Computed values

According to r2SCAN molecular dynamics, the recoil ejection of NH2 from the surface of H-modified TiN(100) (5.6 H nm⁻² added to the bare surface) (individual trajectory after a 4.055 eV surface-normal kick toward the vacuum on NH₂ as a whole, linked to the slab by 2 N–Ti bonds, its N located 0.71 Å below the uppermost atom, 0.71 nm² cell at 0 K) has a z(8 fs) − z(0) for NH₂ of 0.53 Å, a z(16.95 fs) − z(0) for NH₂ of 1.02 Å, a z(30.45 fs) − z(0) for NH₂ of 1.54 Å, a z(48.45 fs) − z(0) for NH₂ of 2.03 Å and a z(70.95 fs) − z(0) for NH₂ of 2.51 Å.